Q: What does PBEsol give for S grain-boundary diffusion in fcc Cu along the Σ5 (210)[001] symmetric tilt boundary (remark: the same calculation in r2SCAN missed its lab check)?
A: The energy of substitutional S relative to the lowest-energy S configuration there is 0.00 eV, the energy of the S–vacancy complex on Cu sites above the most stable S configuration there is 0.41 eV and the ΔE of the S interstitial or interstitialcy vs. the most stable S configuration there is 0.29 eV.